Simulation summary

hexacoordinate site on the (01-12) face of GaF3, reaction Ga* + 3 F* + 2 Sn(acac)2(g) → Ga vacancy + GaF(acac)2(g) + 2 SnF(acac)(g) at a top Ga atom (originally bonded to 6 F), 2.01 nm² cell; rev-vdW-DF2//r2SCAN+rVV10 (remark: r2SCAN+rVV10 missed its lab check on which materials etch); overall reaction energy, normalized per atom removed: 2.26 eV
fluorinated anatase TiO2(101), with 10.3 F per nm², reaction Ti* + 4 F* + 3 SiH4(g) → Ti vacancy + TiH3F(g) + 3 SiH3F(g) at a top Ti atom (originally bonded to 4 O and 2 F), 1.16 nm² cell; rev-vdW-DF2//r2SCAN+rVV10 (remark: r2SCAN+rVV10 missed its lab check on which materials etch); overall reaction energy, normalized per atom removed: 6.20 eV
SrF2(111), reaction Sr* + 2 F* + iPrOH(g) → Sr vacancy + SrF(OiPr)(g) + HF(g) at a top Sr atom (originally bonded to 7 F), 1.29 nm² cell; ωB97M-V//r2SCAN+rVV10 (remark: r2SCAN+rVV10 missed its lab check on which materials etch); overall reaction energy, normalized per atom removed: 7.56 eV
fluorinated m-ZrO2(-111), F areal density 18.0 × 10¹⁴ cm⁻², reaction Zr* + 4 F* + Ga(NMe2)3(g) → Zr vacancy + ZrF3(NMe2)(g) + GaF(NMe2)2(g) at a top Zr atom (originally bonded to 6 F; already out on the surface, 6.4 Å from its lattice site), in a rebuilt form of the surface, 1.33 nm² cell; RPBE//r2SCAN+rVV10 (remark: r2SCAN+rVV10 missed its lab check on which materials etch; the surface has many rebuilt forms, and lower ones may exist; the surface is metastable, as it has a lower form); overall reaction energy, normalized per atom removed: 1.19 eV
BaF2(111), reaction Ba* + 2 F* + HCl(g) → Ba vacancy + BaFCl(g) + HF(g) at a top Ba atom (originally bonded to 7 F), 1.48 nm² cell; ωB97M-V//r2SCAN+rVV10 (remark: r2SCAN+rVV10 missed its lab check on which materials etch); overall reaction energy, normalized per atom removed: 5.87 eV
solid HfF4 (C2/c), etch reaction HfF4(s) + 3 Htfac(g) → HfF(tfac)3(g) + 3 HF(g) (tfac = trifluoroacetylacetonate); RPBE//r2SCAN+rVV10 (remark: only r2SCAN+rVV10 has a lab check's verdict); overall reaction energy, normalized per atom removed: 1.41 eV
five-coordinate site of α-AlF3(01-12), reaction Al* + 3 F* + Htfac(g) → Al vacancy + AlF2(tfac)(g) + HF(g) (tfac = trifluoroacetylacetonate) at a top Al atom (originally bonded to 5 F), 1.92 nm² cell; HSE06-D3(BJ)//r2SCAN+rVV10 (remark: r2SCAN+rVV10 missed its lab check on which materials etch); overall reaction energy, normalized per atom removed: 4.20 eV
solid Y2O3 (Ia-3), etch reaction 1/2 Y2O3(s) + 3 Htfac(g) → Y(tfac)3(g) + 1.5 H2O(g) (tfac = trifluoroacetylacetonate); r2SCAN+rVV10; overall reaction energy, normalized per atom removed: -0.42 eV